At the r²SCAN+rVV10 level, Fm-3m Pt(110) on R-3m SrNiF6(11-20) (remark: this method failed a lab check: work of separation) shows a work of separation of 1.29 J/m². According to r²SCAN+rVV10, I-42d CuInSe2(110) on F-43m CdS(110) has a work of separation of 1.10 J/m², a shortest distance across of 2.26 Å and an interface dipole of -0.00537 eV. At the r²SCAN+rVV10 level, the NdCd (100)/hexagonal GaN (11-20) interface (remark: this method failed a lab check: work of separation) shows a work of separation of 3.14 J/m². According to r²SCAN with HSE06 band edges, a CoSi/In2AsP (110) stack (remark: this method failed a lab check: a barrier's change between two contacts on one III–V crystal; this method failed a lab check: a barrier's change between two nitrides or other such compounds on Si or Ge) has an electron barrier of -0.0494 eV and a hole barrier of 0.800 eV.